Simulation summary

[PBEsol] SrPd4Ag (F-43m), Ba replacing Sr, 1 in 4: electronic DOS in a window of about ±0.4 eV centered on the Fermi energy = 0.622 states/eV per atom